H [No. 139], [001] axis strained uniaxially by +2.4%
functional: r2SCAN+D3(BJ)
remark: doubtful: it relaxed to a cell whose proportions differ from the given one's by over 8%
volume: 8.6 Å³/atom

AlTaO4 [No. 65]
functional: GW (G0W0@PBE)
calculated band gap: 3.54 eV

CdZn4S4Se [No. 160], [11-20] axis strained uniaxially by -3.6%
functional: MACE-MPA-0 (machine-learned potential)
energy relative to the unstrained cell: 6.724 meV/atom
uniaxial stress, positive in tension: -2.744 GPa

WMoN2 [No. 156], ordered P3m1 structure with 6% unlike-atom pairs
functional: DFT (LDA)
energy of formation: -0.96 eV/atom

Bi2RuFeO6 [No. 146], [0001] axis strained uniaxially by +2.4%
functional: DFT-PBEsol
volume: 12.3 Å³/atom

MoSn3S8 [No. 166]
functional: DFT-HSE06
remark: doubtful: a missing or small moment may come from starting with too little spin, or none
net moment: 0.00 μB/atom

TiHfCN [No. 160], strained +1.5% in shear between [1-100] and [0001]
functional: DFT-PBEsol
mean distance to the nearest neighbour: 2.170 Å
shortest distance from Ti to its first shell of neighbours: 2.147 Å
longest distance from Ti to its first shell of neighbours: 2.202 Å

CsBrF [I4/mmm]
functional: DFT-PBE
volume: 30.5 Å³/atom

Sr2HfGeO6 [Fm-3m]
functional: PBE0@PBE
calculated smallest direct gap: 6.679 eV

CdGeO3 [R-3c], -1% biaxial strain in the (0001) plane
functional: DFT-PBEsol
calculated band gap: 1.21 eV

ZrTaSi2 [No. 123]
functional: DFT (LDA)
energy of formation: -0.40 eV/atom

In2AlGaN4 [P3m1], +1.6% uniaxial strain along [11-20]
functional: DFT-PBEsol
mean transverse strain: -0.442 %